First-principles data

According to B3LYP-D4/C-PCM, the first intermediate in the aqueous cleavage of the Ge-Ge bond of Ge(OH)2-Ge on an edge of a ten-atom cage cut from germanium and capped with H, as on a (100) face (a cluster model of germanium) by HF2⁻ (3 further explicit waters, etchant at 1 mol/L, associative path; at this point: adduct) has a Ge-Ge bond distance (bond to the leaving group) of 2.447 Å, a Ge–F bond distance (new bond) of 1.917 Å and an angle θ between the newly formed bond and the bond to the leaving group (LG) of 96 degrees.
At the B3LYP-D4/C-PCM level, the first intermediate in the aqueous oxidation of the Ge-Ge bond of Ge(OH)3-GeH3 (a cluster model of germanium) by peracetic acid with HF (3 further explicit waters, etchant at 1 mol/L, its parts already together, multistep oxidation; at this point: adduct) shows a Ge-Ge bond distance (bond to the leaving group) of 2.438 Å, a Ge–F bond distance (new bond) of 1.888 Å and an angle θ between the newly formed bond and the bond to the leaving group (LG) of 95 degrees.